| compound | system | method | remark | result |
|---|---|---|---|---|
| free-standing (100) slab of tetragonal (P42/nmc) HfO2 with 8 cation layers | indexed with a = 3.6 Å, b = 3.6 Å, c = 5.2 Å, coverage of 5 H2O per 37 Å² on each surface | r2SCAN+rVV10 | not checked against measurements; it may have no barrier to the lower form; only metastable | mean net charge (Bader) on surface H2O with no bonded cation neighbours 0.00 e |
| free-standing (011) slab of polar orthorhombic (Pca21) Hf0.5Zr0.5O2 with 8 cation layers | P_s along c, interleaved Hf and Zr atomic layers, each surface carrying 4 H2O and the positive one donating 1 H⁺ to the negative one, counts per 37 Å² cell | r2SCAN+rVV10 | not checked against measurements | mean Bader charge of H2O bound to no cations (at the polarization's negative face) 0.00 e; mean bond distance to the cation for 1-coordinate H2O on the negatively polarised face 2.22 Å; mean q_Bader of H2O bound to 1 cation (P− surface) 0.01 e |